Simulation summary

Calculations on the reaction Al(CH3CH(CH2)CH3)2(acac)* → Al(CH3CH(CH2)CH3)(acac)* + CH3CH(CH2)CH3* on Al/Cu-terminated θ-CuAl2(101) (acac: acetylacetonate) with harmonic transition-state theory on RPBE//rev-vdW-DF2 yield a log10 of the backward rate constant in s⁻¹ (300 °C, per site at unit coverages) of -0.3 and a log10 of the reaction probability per collision from the gas (300 °C) of -21.0.
With harmonic transition-state theory on optB88-vdW//rev-vdW-DF2, we obtain for the reaction CH3CH2OH* → CH3CHOH* + H* on Ru(0001) precovered with 11.8 F per nm² (1.02 nm² cell) (remark: the same calculation in rev-vdW-DF2 missed its lab check on clean surfaces' barriers; includes a transfer of charge that depends on the cell, and is probably overstated) a log10 of the backward rate constant in s⁻¹ (300 °C, per site at unit coverages) of -1.6.
With harmonic transition-state theory on RPBE//rev-vdW-DF2, we obtain for HCOOH* → HCOO* + H* on Mo(321) precovered with 7.2 Cl/nm² (surface cell area 1.11 nm²) a log10 of the backward rate constant in s⁻¹ (300 °C, per site at unit coverages) of 4.3.
With harmonic transition-state theory on optB88-vdW//rev-vdW-DF2, we obtain for the reaction SiCl3N(C(CH3)(NCH3))(CH3)* → Me-amd* + SiCl3* on Sc/Si-terminated ScSi(010) (axes c < a < b) (Me-amd: N,N'-dimethylacetamidinate) (remark: the same calculation in rev-vdW-DF2 missed its lab check on barriers; only an estimate, as no saddle converged; a reactant or product has no intact minimum) a log10 of the backward rate constant in s⁻¹ (300 °C, per site at unit coverages) of -8.6.
Calculations on the reaction SiCl2OH* → SiCl2* + OH* on Mo/Si-terminated tetragonal MoSi2(110) with harmonic transition-state theory on r²SCAN+rVV10//rev-vdW-DF2 (remark: the same calculation in rev-vdW-DF2 missed its lab check on barriers) yield a log10 of the backward rate constant in s⁻¹ (300 °C, per site at unit coverages) of 9.6.
Calculations on Si3H8(ads) → SiH3SiHSiH3(ads) + H(ads) on Si-terminated tetragonal WSi2(112), CH3-precovered at 4.8 nm⁻² (surface cell area 1.24 nm²) with harmonic transition-state theory on optB88-vdW//rev-vdW-DF2 (remark: the same calculation in rev-vdW-DF2 missed its lab check on clean surfaces' barriers; the layer rearranges into a higher form than its reference, and a lower one may exist; the barrier may be too high, as the path starts above the reactants' lowest state; the surface itself rearranges) yield a log10 of the backward rate constant in s⁻¹ (300 °C, per site at unit coverages) of 3.0.
Calculations on the surface reaction CH2CO* → CH2* + CO* on the (011) face of MnP-type RhSi (lattice axes ordered b < a < c) with Si termination and 15.2 preadsorbed Si per nm² (surface cell area 1.58 nm²) with harmonic transition-state theory on r²SCAN+rVV10//rev-vdW-DF2 (remark: the same calculation in rev-vdW-DF2 missed its lab check on clean surfaces' barriers; an adsorbed state may be short-lived; the surface itself rearranges) yield a log10 of the backward rate constant in s⁻¹ (300 °C, per site at unit coverages) of -0.4.
With harmonic transition-state theory on r²SCAN+rVV10//rev-vdW-DF2, we obtain for the cyclo[CH(SiI3)CHCHCHCH](ad) → C5H5(ad) + SiI3(ad) reaction on the Si termination of HfSi(210) (unit cell with b < c < a) (remark: the same calculation in rev-vdW-DF2 missed its lab check on barriers; an adsorbate has partly split; it probably has a faster way to split; further bonds break past the saddle) a log10 of the backward rate constant in s⁻¹ (300 °C, per site at unit coverages) of -3.9.